Computed values

crystal	system	method	remark	result
cyclo[CCHCH2CH(O)CHCH]* → cyclo[CCHCHCH(O)CHCH]* + H* on Ru(10-15)	-	optB88-vdW//rev-vdW-DF2	not checked against measurements	reaction energy with each species adsorbed separately -0.56 eV
clean (110) surface of molybdenum	etch step HBr(g) → Br (on 3 Mo) + H (on 3 Mo) (HBr breaking its H-Br bond), 1.12 nm² cell	r2SCAN+rVV10	not checked against measurements	ΔE from the separated reactants to the product -2.90 eV